Calculated properties

Task: estimate the DFT-PBEsol result for monoclinic ruthenium platinum indium antimonide RuPtInSb in Cm, monoclinic.
Answer: density of states within about 0.2 eV of the Fermi energy 0.470 states/eV per atom

Task: estimate the DFT-r2SCAN result for monoclinic RbBSe3 in P21/c, monoclinic.
Answer: direction-averaged hole mass mh (harmonic mean) 1.200 m_0